Compound; Case; Functional; d_avg of the bonds involved in the stretching mode [Å]; Cartesian force constant of the bonded pair projected onto the bond axis [eV/Å²]; Weight of the assigned motion in the band [%]
α-cristobalite SiO2(101) surface with 4.9 single silanol groups per nm²; "band of the Si-O stretch of O bonded to Si and Sn (mixed with the Sn-O stretch of O bonded to Si and Sn; one mode per cell) at the reacting site before the step Sn-O-H* + HfCl4 → Sn-O-HfCl3* + HCl (earlier: SnCl4 binds at O-H and loses Cl as HCl, then H2O replaces the grafted group's Cl with OH, releasing HCl (three times)), A_cell = 1.6 nm²"; r²SCAN+rVV10; 1.606; 28.2; 64